First-principles data

Q: What does DFT-LDA give for CdPb$_{3}$Se$_{4}$ (Pm$\bar{3}$m) (remark: doubtful: it includes the strain energy of another functional's geometry)?
A: The energy relative to the composition-weighted average of PbSe and CdSe in their Fm$\bar{3}$m forms is 41.58 meV per atom.